- orthorhombic Mn₂Fe₂PdNi₅ (Pmmm): BEEF-vdW magnetic moment 1.58 μB/atom
- (010) orthorhombic VGaO₃ surface (Cmcm), 6.0 Å thick film: HSE (remark: not the ground state) magnetic moment 0.40 μB/atom
- GdHg, film with its surfaces parallel to the (110) planes, ≈13 Å thick, Gd → La substitution at the outermost Gd sites: GGA-PBEsol magnetic moment 2.24 μB/atom
- FeCoSi (Pnma): GGA-PBEsol magnetic moment 0.58 μB/atom
- K2OsBr6 (C2/m), (110) surface, 5.9 Å film: r²SCAN magnetic moment 0.22 μB/atom
- tetragonal RbMnCl₃ (P4/mbm): BLYP (remark: not the ground state) magnetic moment 1.00 μB/atom
- Co2Al (Cmmm): optB88-vdW magnetic moment 0.62 μB/atom
- tetragonal MnPd₄ (I4/m): DFT-LDA (remark: not the ground state) magnetic moment 0.94 μB/atom
- MgRuO4, (001) film, about 8 Å thick ({101} on the underlying tetragonal axes), with S for the outermost O: GGA-PBEsol (remark: doubtful: the cells may be in different spin or electronic states, so their differences needn't come from the stated change) magnetic moment 0.19 μB/atom
- IrCo7Ni2 (C2/m), (100) surface, 18.7 Å film: GGA-PBEsol magnetic moment 1.31 μB/atom
- CrBr2 (P42/mnm), (001) surface, 3.7 Å film: vdW-DF2 magnetic moment 1.33 μB/atom
- (112̄0) trigonal Co₄NiCu surface (P3m1), 4.9 Å thick film: r²SCAN magnetic moment 1.41 μB/atom